Computed values

Ti₂Mo₁₃ in P1̄ by DFT-r2SCAN → ΔEf -0.10 eV/atom
Fr₂KTbI₆ in Fm3̄m by r2SCAN+rVV10 → ΔEf -1.69 eV/atom
Ta₂Ru₅As in Pbam by DFT-r2SCAN → ΔEf -0.41 eV/atom
Tl₂PaBr₄Cl₂ in C2/m by r2SCAN+rVV10 → ΔEf -1.54 eV/atom
VMnB₃ in Cmcm by DFT-r2SCAN → ΔEf -0.67 eV/atom
Y4Mg5Ni2 in P2/m by DFT-r2SCAN → ΔEf -0.17 eV/atom
AgSbSe2 in I41/amd by DFT-r2SCAN → ΔEf -0.19 eV/atom [experiment: AgSbSe2 (Fm-3m): formation enthalpy = -91 kJ/mol (298 K, EMF)]
ordered Na₁.₅Li₀.₅ThTe₃ in C2/m by r2SCAN+rVV10 → ΔEf -1.33 eV/atom
BaSrCdAsP in Cmc2₁ by r2SCAN+rVV10 → ΔEf -1.15 eV/atom
La₇In₃N₂ in Cmmm by DFT-r2SCAN → ΔEf -0.94 eV/atom
Ti₈Al₂C₃N₃ in P3̄m1 by DFT-r2SCAN → ΔEf -1.26 eV/atom
ordered ScMg₀.₅Zn₀.₅ in P4/mmm by DFT-r2SCAN → ΔEf -0.22 eV/atom